Crystal; Symmetry; Case; Functional; Remark; Result
AlGaP3Sc; C222, No. 21; -; r2SCAN+rVV10; doubtful: it includes the strain energy of another functional's geometry; ΔE_mix vs. C222 Ga2AlP3 and C222 Sc2AlP3 46.42 meV per atom
CrIr; Pmma, No. 51; (100) facet, d_slab = 8.3 Å; HSE06; -; WF 5.02 eV